Compound	Symmetry	System	Functional	Remark	Result
CF2 adsorption complex on OH-covered amorphous InGaZnO4, with 6.9 OH groups/nm²	-	coverage 0.86 per nm², intact	r2SCAN+rVV10	not checked against measurements; one small patch, and a learned potential made the glass; the surface is metastable, as it has a lower form; a bond of the surface opens	electronic adsorption energy ΔE_ads, exothermic negative -2.55 eV
adsorbed SiCl3CH3 on Si-terminated Mo5Si3(110)	-	-	r2SCAN+rVV10//rev-vdW-DF2	the same calculation in rev-vdW-DF2 missed its lab check	adsorbate binding energy (negative = attractive) -0.45 eV; E_form using CH4, SiH4, HCl and H2 gases as references -2.94 eV
the gas-phase dissociative ionization e⁻ + ReI → Re + I⁺ + 2 e⁻	-	-	B2GP-PLYP-D3(BJ)//ωB97X-D3(BJ)	not checked against measurements; includes a large, rough spin-orbit shift; a ground state's spin is unsure	0 K thermochemical threshold energy 12.23 eV
beta-silicon nitride	P6_3/m	point defect V(N), charge +2, spin 1/2, on the N site with 3 Si at a mean 1.73 Å, about Cs symmetry, nucleus: Si with 3 N at 1.68 Å, with the most spin	r2SCAN on HSE06 geometries	this charge is never the stable one; the isotropic part lacks core polarization	isotropic ²⁹Si hyperfine parameter A_iso -112 MHz; anisotropic ²⁹Si hyperfine constant b (A∥ = a + 2b) -14.6 MHz
gas-phase dissociation InMe3(OH2) → InMe2(OH2) + CH3	-	-	PBE0-D3(BJ)//ωB97X-D3(BJ)	not checked against measurements	ΔE_diss(0 K) 2.69 eV
Sn substituting for Al at the Σ5 (310)[001] symmetric tilt grain boundary in θ-CuAl2	-	one solute atom per 0.91 nm²	RPBE	not checked against measurements	effect of solute on work of separation, per solute atom, Rice-Wang (positive = cohesion-enhancing, negative = embrittling), ground-state solute site on either fracture surface -0.80 eV
amorphous Al2O3 film on amorphous InGaZnO4	-	In atom (bonded to 5 O at 2.12 to 2.35 Å and 1 N at 2.26 Å; bonded to the added N; 1.0 Å into the amorphous InGaZnO4 from the interface) at an O vacancy with added NH (charge +2; 1.4 Å into the amorphous InGaZnO4 from the interface) in a stack	PBEsol ΔSCF on HSE06 geometries	atoms' shifts narrowly missed their lab check; one small model of the interface; includes a wider rearrangement of the stack; the passivant doesn't stay bonded at the defect	In 3d binding energy shift relative to the average inside the defect-free amorphous InGaZnO4 0.14 eV; initial-state term of the In 3d XPS chemical shift, measured from the mean peak position within the amorphous InGaZnO4 layer of the model without the defect 0.05 eV; core-hole screening part of the indium 3d XPS peak shift from the mean position inside the defect-free amorphous InGaZnO4 layer 0.09 eV
diamond cubic silicon	Fd-3m	point defect Ru(i), charge -1, spin 1/2, about D2d symmetry, nucleus: Si with 4 Si at 2.35 to 2.36 Å, 4.48 Å from the atom with the most spin, mean of 4 alike	PBEsol on HSE06 geometries	the isotropic part lacks core polarization	isotropic ²⁹Si hyperfine parameter A_iso 0.22 MHz; anisotropic ²⁹Si hyperfine constant b (A∥ = a + 2b) -0.25 MHz
Si-N bond scission by aqueous H3PO4 in Si(OH)3-NHSiF3 (a model cluster for Si3N4)	-	3 further explicit waters, etchant at 1 mol/L, associative path	ωB97M-V/SMD//B3LYP-D4	this method missed its lab check	G(reactant complex) − G(separated reactants) at 25 °C 21.3 kJ/mol; G_rel of the 1st TS (forming Si–O bond, 25 °C, zero at separated reactants) 41.8 kJ/mol; G_rel of the 1st intermediate (adduct, T = 25 °C, referenced to separated reactants) 34.8 kJ/mol; Gibbs free energy change from the isolated reactants to the second transition state (hydrogen transfer) at 25 °C 47.6 kJ/mol; ΔG of the second intermediate vs. separated reactants (adduct, 25 °C) 32.2 kJ/mol; Gibbs free energy of TS3 (H transfer) relative to the separated reactants at 25 °C 69.7 kJ/mol
gas-phase dissociation InMe2(hfac)⁺ → InMe2 + hfac⁺ (rearranged)	-	hfac: hexafluoroacetylacetonato	ωB97M-V//ωB97X-D3(BJ)	not checked against measurements	dissociation energy at 0 K 5.56 eV
isolated Co adatom on Pt(111)	-	-	transition-state theory on r2SCAN+rVV10	this method missed its lab check on barriers; only a scale, as the barrier is under 3 kT	Γ_hop per path in the easiest direction at 400 °C 5.9e+10 s⁻¹
amorphous In-Ga-Zn-O (In:Ga:Zn = 2:1:2)	-	O atom (bonded to 3 In and 1 Zn at 2.03 to 2.32 Å), defect-free, quenched sample 1	HSE06 on r2SCAN geometries	such values missed their lab check; a learned potential made the glass; the sign means little, as η is near 1	¹⁷O QCC (C_Q) 1.93 MHz
2H-tungsten diselenide	P6_3/mmc	point defect N(i)	DD-RSH-CAM	-	closest nitrogen–selenium distance, charge state +1 1.84 angstrom; closest nitrogen–selenium distance, charge state 0 1.84 angstrom; closest nitrogen–selenium distance, charge state -1 1.86 angstrom
Co(iPr-dad) adsorbed on Al/Co-terminated CoAl(110)	-	iPr-dad: 1,4-diisopropyl-1,4-diazabutadiene	rev-vdW-DF2	-	longest intra-adsorbate C-N bond length 1.50 angstrom; C–H bond distance in the adsorbate 1.20 angstrom
first transition state in the aqueous cleavage of the Si-Br bond of Si(SiH3)3-Br (a cluster model of silicon after a halogen's etch) by water (helped by NH4⁺)	-	3 further explicit waters, etchant at 1 mol/L, associative path; at this point: Si-O forms	ωB97M-V/SMD//B3LYP-D4	-	Wiberg bond index of the Si–Br bond to the leaving group 0.59; IAO charge on the central Si atom 0.20 e; intrinsic atomic orbital (IAO) charge of the departing bromine -0.48 e; Si-O WBO (bond being formed) 0.21
Cu2O(100) with 5.6 bridging OH per nm² (a model of copper's native oxide)	-	reaction O-H* + Ru(dmpd)2 → O-Ru(dmpd)* + Hdmpd (Ru(dmpd)2 = bis(2,4-dimethylpentadienyl)ruthenium), 1.43 nm² cell	rev-vdW-DF2//r2SCAN+rVV10	r2SCAN+rVV10 missed its lab check on barriers; the saddle may be that of another motion	energy barrier with respect to the adsorbed state 1.15 eV; ΔE‡ relative to the separated reactants 0.40 eV
single Mo adatom on a 1-ML pseudomorphic Pt overlayer on Ir(111)	-	-	transition-state theory on r2SCAN+rVV10	not checked against measurements; functionals disagree on its spin; the added element's arrangement is assumed	Γ_hop per path in the easiest direction at 25 °C 4.4e+09 s⁻¹; Γ_hop per path in the easiest direction at 100 °C 1.5e+10 s⁻¹; Γ_hop per path in the easiest direction at 250 °C 6.1e+10 s⁻¹
(Zn, V)-codoped w-AlN with Zn on 4.17% and V on 2.08% of cation sites	-	stress-free, one quasi-random Al45Zn2VN48 cell, uniform polarization reversal through the layered hexagonal structure	HSE06 on r2SCAN+rVV10 geometries	not checked against measurements	ΔEsw (switching barrier) 212.9 meV per formula unit
a free-standing (111) film of 5 cation layers cut from polar orthorhombic (Pca21) ZrO2	-	polar axis c, with 4 H2O taken up on each face per 46 Å² cell	PBEsol on r2SCAN+rVV10 geometries	not checked against measurements; some molecules are loosely bound and turn easily; sensitive to the arrangement of H	E_vac(P+ face) − E_vac(P− face) -2.89 eV
Zr-O cleavage by aqueous HO2⁻ (O-O bond preserved) in a Zr(OH)3-OZr(OH)3 cluster representing ZrO2	-	3 further explicit waters, etchant at 1 mol/L, a path on which the metal first binds the new group	ωB97M-V/C-PCM//B3LYP-D4	this method missed its lab check; no saddle was found, so a constrained structure stands in for it; includes the metal's uptake of water; the metal may hold too few waters; forms with a further bridge, which can be much lower, were left out	G_rel of the 1st TS (forming Zr–O bond, 25 °C, zero at separated reactants) -104.7 kJ/mol
BaPd2P2	P4/mmm	r2SCAN structure	PBEsol	-	Sharvin conductance per unit area through the (001) plane 0.258 ×10¹⁵ S/m²; Sharvin conductance per unit area through the (100) plane 0.335 ×10¹⁵ S/m²; Sharvin conductance per unit area through the (110) plane 0.404 ×10¹⁵ S/m²; Sharvin conductance per unit area through the (101) plane 0.339 ×10¹⁵ S/m²; Sharvin conductance per unit area through the (111) plane 0.381 ×10¹⁵ S/m²
dissociative attachment of a free electron to PtBr(CO) (gas phase, products Pt(CO)⁻ and Br)	-	-	ωB97M-V//ωB97X-D3(BJ)	not checked against measurements; unsure, as CCSD(T) disagrees	0 K thermochemical threshold energy 1.76 eV
a 4-atom Ag cluster on bare wurtzite ZnO(10-10)	-	unreacted with the surface	r2SCAN+rVV10	this method missed its lab check	energy of the heaped or upright form less the flat-lying form 0.67 eV
nitrogen-containing GeO2 on the (001) surface of germanium	-	Ge atom (bonded to 2 N at 1.87 to 1.88 Å and 2 Ge at 2.46 to 2.57 Å; 0.8 Å into the Ge from the interface) in a stack	HSE06	one small model of the interface	ground-state intrinsic atomic orbital (IAO) charge on the germanium atom 0.73 e